| Crystal | Space group | System | Theory | Remark | Result |
|---|---|---|---|---|---|
| In<sub>2</sub>CO | P4/mmm, #123 | (001) biaxial strain, ε = +1% | PBE+D4 | - | density of states within about 0.2 eV of the Fermi energy 0.160 states/eV per atom; mean carrier speed at the Fermi energy 7.620 10⁵ m/s |
| ScHfMn4 | F-43m | - | rev-vdW-DF2 | - | density of states within about 0.2 eV of the Fermi energy 1.236 states/eV per atom; spin polarization near the Fermi level 39.74 %; maximum local spin moment 0.518 Bohr magnetons |
| CaCu5-type lanthanum pentanickel | P6/mmm, #191 | (0001) biaxial strain, ε = -0.5% | r2SCAN meta-GGA | - | density of states within about 0.2 eV of the Fermi energy 0.679 states/eV per atom; spin polarization near the Fermi level -55.81 %; maximum local spin moment 0.422 Bohr magnetons |
| Cr<sub>3</sub>MnSe<sub>4</sub> | P2/m, #10 | uniaxial [100] strain of +3.6% | RPBE | - | density of states within about 0.2 eV of the Fermi energy 0.710 states/eV per atom; spin polarization near the Fermi level -17.19 %; maximum local spin moment 3.767 Bohr magnetons |
| PbSi<sub>2</sub> | C2/m, #12 | at the lattice parameters of SnSi<sub>2</sub> | DFT (PBE) | doubtful | density of states within about 0.2 eV of the Fermi energy 0.078 states/eV per atom |
| InAlNSb | R3m, #160 | - | DFT (PBEsol) | - | density of states within about 0.2 eV of the Fermi energy 0.247 states/eV per atom |
| LaPdGa2 | Cmmm | - | WC | - | density of states within about 0.2 eV of the Fermi energy 0.631 states/eV per atom |
| A15 Zr<sub>3</sub>Au | - | - | DFT (PBE) | - | density of states within about 0.2 eV of the Fermi energy 1.086 states/eV per atom |
| silicon carbide | P3m1, #156 | - | vdW-DF2 | doubtful: it relaxed to a cell whose proportions differ from the given one's by over 8% | density of states within about 0.2 eV of the Fermi energy 0.166 states/eV per atom |
| TaNbCN | P6<sub>3</sub>mc, #186 | +1.6% (0001) biaxial strain, out-of-plane dimension fixed | LAK | - | density of states within about 0.2 eV of the Fermi energy 0.273 states/eV per atom |
| GeZr2O6 | I4/mmm | on the lattice of NbZr2O6 | DFT (PBEsol) | doubtful | density of states within about 0.2 eV of the Fermi energy 0.024 states/eV per atom |
| Cd3Cu3P4 | P-42m | at 2 GPa | r2SCAN meta-GGA | doubtful | density of states within about 0.2 eV of the Fermi energy 0.498 states/eV per atom |